{"compound": "monoclinic HfO2", "space_group": "P21/c", "system": "Al on Hf's site next to Nb on Hf's site, in its lowest form at each charge", "method": "hybrid DFT (HSE06)", "remark": "the pair may not be bound; the supercell may bias an open shell's anisotropy; its two charges lie on unlike sites or axes; not checked against measurements", "defect level E(-1/-2) − Ev, hydrostatic strain with ΔV/V₀ = -1.5% [eV]": 4.782, "defect level E(-1/-2) − Ev, hydrostatic strain with ΔV/V₀ = +1.5% [eV]": 4.629, "(-1/-2) charge transition level above the VBM at -2% biaxial strain in the (001) plane [eV]": 4.931, "(-1/-2) charge transition level above the VBM at +2% biaxial strain in the (001) plane [eV]": 4.506, "CTL (-1/-2) referenced to the valence band edge at -1% strain, uniaxial loading along [100] [eV]": 4.771, "CTL (-1/-2) referenced to the valence band edge at +1% strain, uniaxial loading along [100] [eV]": 4.624}
{"compound": "monoclinic ZrO2", "space_group": "P21/c", "system": "Sc on Zr's site next to a vacancy of O, in its lowest form at each charge", "method": "hybrid DFT (HSE06)", "remark": "the supercell may bias an open shell's anisotropy; its two charges lie on unlike sites or axes; not checked against measurements", "defect level E(0/-1) − Ev, hydrostatic strain with ΔV/V₀ = -1.5% [eV]": 4.516, "defect level E(0/-1) − Ev, hydrostatic strain with ΔV/V₀ = +1.5% [eV]": 4.485, "(0/-1) charge transition level above the VBM at -2% biaxial strain in the (001) plane [eV]": 4.655, "(0/-1) charge transition level above the VBM at +2% biaxial strain in the (001) plane [eV]": 4.385, "CTL (0/-1) referenced to the valence band edge at -1% strain, uniaxial loading along [100] [eV]": 4.537, "CTL (0/-1) referenced to the valence band edge at +1% strain, uniaxial loading along [100] [eV]": 4.463}